Computed values

[HISS] trigonal Ca3Mg4Y2(10-11) in P-3m1, no. 164, 12.9 Å thick: work function = 3.04 eV
[DFT (PBEsol)] orthorhombic VW2GeSi5(100) in Fmm2, no. 42, 6.8 Å thick: work function = 4.32 eV